Compound	Space group	System	Functional	Remark	Result
Si-doped AlP (F-43m, 6.25% of Al sites substituted, 1.5×10²¹ cm⁻³)	-	non-SOC calculation, ordered array of neutral impurities, host at its undoped r2SCAN lattice constants	LAK on r2SCAN geometries	not checked against measurements	doped-to-undoped band velocity ratio at the Fermi surface, corrected for supercell band folding 0.92; band-unfolding weight on the Fermi surface 90 %; contribution of silicon orbitals to the band on the Fermi surface (FS) 10 %; contribution of the replaced host atom to the band at the Fermi surface before doping 3.6 %
amorphous gallium-zinc oxide (1:2 Ga:Zn)	-	Ga atom (with a share of the trapped electrons; neighbours O at 1.90, 1.94 and 1.97 Å; nearest metal Zn at 2.40 Å; 1.92 Å from the defect) at an O vacancy holding one H (charge -1; as H on metal; the missing O was bonded to 2 Ga and 1 Zn; nearest metals Zn at 1.8 Å, Ga at 1.9 Å, Ga at 2.1 Å, Zn at 2.7 Å and Ga at 3.4 Å)	DFT-r2SCAN	a learned potential made the glass; metals trap two of the electrons, and in HSE06 such forms are almost never as stable as charge +1	change in s-orbital occupation in the atomic sphere relative to the same atom in the defect-free structure 0.18
2H-MoS2 (P63/mmc) with Re on 3.12% of the Mo sites (5.8×10²⁰ cm⁻³)	-	bulk layered crystal, periodic array of neutral dopants, at the undoped r2SCAN+rVV10 lattice, no spin-orbit coupling	LAK on r2SCAN+rVV10 geometries	the same calculation in HSE06 missed its lab check; the mass is rough, as the band is strongly mixed; the sampled k-points may miss some valleys	electron optical mass 0.759 mₑ; plasma energy E_p without background dielectric screening 1.02 eV
C	Fd-3m	N on C's site next to N on C's site, charge +1, spin 1/2, about D3d symmetry, nucleus: C with 4 C at 1.53 to 1.54 Å, 2.37 Å from the atom with the most spin, mean of 6 alike	PBEsol on HSE06 geometries	-	isotropic ¹³C hyperfine coupling constant 12.2 MHz; anisotropic ¹³C HFC A_aniso (A∥ = A_iso + 2A_aniso) 2.24 MHz; integrated spin magnetization in the atom's Voronoi volume 0.017 electrons